compound, case, method, remark, "ΔEf of the most stable configuration among the sites, q = +1 [eV]", "formation energy at the energetically preferred site for net charge -1, taking only the hydride form for the -1 state [eV]"
interstitial hydrogen in amorphous InGaZnO₄, "168-atom sample no. 7, Fermi level at the conduction band minimum, against ½H2", HSE06 (relaxed in HSE06), a learned potential made the glass; not checked against measurements, -0.99, 0.63